| formula | functional | lattice constant a [Å] | lattice constant c [Å] | density [g/cm³] | mean distance to the nearest neighbour [Å] | shortest distance between two atoms [Å] | observed |
|---|---|---|---|---|---|---|---|
| η-TiNi3 | DFT-PBEsol | 5.030 | 8.209 | 8.270 | 2.480 | 2.436 | a = 5.11, c = 8.32 Å (DO24) |